DFT results

According to HSE06-D3(BJ)//r2SCAN+rVV10 with a CCSD(T) cluster correction, the reaction Cl* + H* → HCl(g) (recombinative desorption) at two bonded surface atoms (Ge-Cl and Sn-H) on Ge(110) surface with all other surface sites capped by H (in-plane supercell area 1.36 nm²) (remark: r2SCAN+rVV10 missed its lab check on barriers) has an activation barrier of 2.00 eV and a reverse barrier (from the adsorbed products) of 0.59 eV.
At the HSE06-D3(BJ)//r2SCAN+rVV10 level, the reaction Cr* + 3 Hacac(g) → Cr vacancy holding 3 H + Cr(acac)3(g) at a top Cr atom (originally bonded to 5 O) on bare Cr2O3(01-12) (1.32 nm² cell) (remark: r2SCAN+rVV10 missed its lab check on which materials etch) shows an overall reaction energy per atom removed of -2.01 eV.
At the r2SCAN level, the O-site N dopant in amorphous InGaZnO (In/Ga/Zn = 1/1/4) (at an O site with original Ga–O bonds of 1.84 and 1.88 Å and Zn–O bonds of 2.02 and 2.25 Å) (remark: a learned potential made the glass; not checked against measurements, and a related check on crystals missed; the RPA puts such levels lower in energy; one site in one model; includes a lasting rearrangement of the glass) shows a transition level below conduction band (+1/-1) of 0.49 eV.
At the r2SCAN level, an O atom (bonded to 3 In and 1 Zn; to 2 In and 1 Zn without the defect; 3.44 Å from the defect) at interstitial H (charge +1; as a hydroxyl; nearest metals In at 2.6 Å, In at 2.6 Å, Ga at 2.8 Å, Zn at 3.4 Å and In at 3.5 Å) in reduced-density amorphous InGaZnO<sub>4</sub> (ρ = 4.75 g cm⁻³) (remark: such values missed their lab check; a learned potential made the glass; the sign means little, as η is near 1) shows a quadrupole coupling C_Q of ¹⁷O of 2.41 MHz and a field-gradient asymmetry η of 0.94.